{"compound": "mcbirneyite (Cu3V2O8)", "system": "Br substitutional on O (Br_O) (site 2 of 4), on 1 of 16 sublattice sites", "method": "r2SCAN", "ΔE_sub [eV]": 2.22}
{"compound": "Mn2FeCo", "space_group": "Pmm2", "system": "Re substitutional on Mn (ReMn) (next to 2 Co, 4 Fe and 6 Mn), on 1 of 16 sublattice sites", "method": "HSE06", "remark": "doubtful: it includes the strain energy of another functional's geometry", "ΔE_sub [eV]": -1.99}
{"compound": "1T-TiSe2", "system": "Ge substitutional on Ti (GeTi), on 1 of 9 sublattice sites", "method": "rVV10", "ΔE_sub [eV]": 3.27}
{"compound": "filled skutterudite BaRu4Sb12", "system": "Mn substitutional on Ru (MnRu), on 1 of 8 sublattice sites", "method": "PBEsol", "ΔE_sub [eV]": 0.51}
{"compound": "YPd5Ga", "space_group": "P4/mmm", "system": "Cd substitutional on Ga (CdGa), on 1 of 4 sublattice sites", "method": "MS-B86bl", "remark": "doubtful: it includes the strain energy of another functional's geometry", "ΔE_sub [eV]": 2.22}
{"compound": "GeCu2O4", "space_group": "C2/c", "system": "B substitutional on Ge (BGe), on 1 of 4 sublattice sites", "method": "PET-OMat-S (machine-learned potential)", "ΔE_sub [eV]": -0.15}
{"compound": "KGa3", "space_group": "F222", "system": "Sn substituting for Ga (5-fold site), 1 in 18", "method": "SevenNet-0 (machine-learned potential)", "ΔE_sub [eV]": 0.05}
{"compound": "pyrite-type SiN2", "system": "Sn substitutional on Si (SnSi), on 1 of 16 sublattice sites", "method": "r2SCAN", "ΔE_sub [eV]": 4.84}
{"compound": "Cr3Si-type V3Pt", "system": "W substitutional on vanadium (W_V), on 1 of 24 sublattice sites", "method": "PBEsol", "ΔE_sub [eV]": 0.65}
{"compound": "FrRb2Ag3As2", "space_group": "R-3m", "system": "Si substitutional on As (SiAs), on 1 of 8 sublattice sites", "method": "r2SCAN", "ΔE_sub [eV]": 2.32}
{"compound": "Mo2GaC MAX phase", "system": "Co substitutional on Mo (CoMo), on 1 of 16 sublattice sites", "method": "HSE06", "ΔE_sub [eV]": 1.05}
{"compound": "Ba2ZrFeO6", "space_group": "Fm-3m", "system": "Rb substitutional on Ba (RbBa), on 1 of 6 sublattice sites", "method": "PBEsol", "ΔE_sub [eV]": 3.63}